First-principles data

At the LDA level, Ag2V3 (Fmmm, no. 69) shows a DOS within ~0.4 eV of EF of 0.845 states/eV per atom.
At the LDA level, a neutral C interstitial in Ca3Ga4Al2 (C2/m) (27-atom cell) shows a DOS within ~0.4 eV of EF of 0.394 states/eV per atom.
At the PBEsol level, a neutral vacancy on the Co sublattice (site 2 of 3) in Al6PtCo5 (Cmmm, no. 65) (36-atom supercell) shows a DOS within ~0.4 eV of EF of 0.510 states/eV per atom, a near-EF spin polarization of 2.53 %, a net μ_spin per cell of 0.438 Bohr magnetons and a maximum site-projected spin moment of 0.204 Bohr magnetons.
According to PBEsol, Ni7Co (Fm-3m, no. 225) has a DOS within ~0.4 eV of EF of 1.388 states/eV per atom, a near-EF spin polarization of -72.91 % and a maximum site-projected spin moment of 1.790 Bohr magnetons.